Calculated properties

We ran DFT (LDA) on tetragonal CdRhCo₂C (P4/mmm) and found that its net magnetization is 0.20 μB per atom.
When monoclinic In₃Ga₂NAs₄ (Cm) is calculated with PET-OMAD-S (machine-learned potential), the min. optical phonon freq. at Γ (imag. as negative) is 43.93 cm-1.